Formula & Symmetry & Case & Functional & Result \\
\hline
Mg2Zn2S3Se & P3m1 & +2% uniaxial strain along [11-20] & LDA (VWN) & calculated smallest direct gap 1.591 eV \\
PdRh2Nb & P4/mmm & - & PET-OMAD-S (machine-learned potential) & formation energy -0.50 eV per atom \\